1. CuLa4O7 (C2/m): DFT (r2SCAN) formation energy -3.21 eV per atom
2. Au3Ca2Pd2 (C2/m): r2SCAN+SOC formation energy -0.69 eV per atom
3. Cd2HgSe6Zn3 (P3m1): PET-OMat-S (machine-learned potential) formation energy -0.57 eV per atom
4. As8Co3FeRh4 (Cm): DFT-PBEsol formation energy -0.40 eV per atom